Simulation summary

At the GFN1-xTB (tight binding) level, SnSi6Ge7 (R3, No. 146) ((0001) in-plane biaxial strain of +1.6%, no out-of-plane cell relaxation) shows a total energy per atom referenced to zero strain of 6.447 meV per atom and an avg. in-plane stress (+ = tension) of 2.622 GPa.
According to PBE, NbTaV2O8 (C222, No. 21) (-4.5% equibiaxial strain in (001)) has a distance from oxygen to the furthest atom in its first coordination sphere of 2.033 angstrom and an ε_⊥ (normal to the (001) plane) of 4.770 %.
According to LDA, an isolated sheet of arsenic (in-plane uniaxial ε = +1%, ⊥ shortest lattice translation) has a valence band maximum below the vacuum level of 4.15 eV.
At the r²SCAN+D3(BJ) level, W2SSeTe2 (P3m1, No. 156) (-3% equibiaxial strain in (0001)) shows a frequency of the lowest Γ-point optical mode (negative values denote imaginary frequencies) of 23.46 cm^-1.
At the HSEsol level, TaPb2ScO6 (Pmm2, No. 25) (+2% axial strain in the [001] direction) shows a theoretical bandgap energy of 3.62 eV.
At the GW (G0W0@PBE) level, Ba2Na2H3F3 (P-4m2, No. 115) (at p = 6 GPa) shows a theoretical E_g (direct) of 5.936 eV.
At the PBEsol level, PbCu2O2 (C2/c, No. 15) shows a formation energy per atom of -0.70 eV per atom.
At the MACE-MPA-0 (machine-learned potential) level, Sr2NbAuO6 (Fm-3m) shows a stiffness matrix element C11 of -177.3 GPa, a stiffness matrix element C12 of 269.6 GPa and a stiffness matrix element C44 of 41.20 GPa.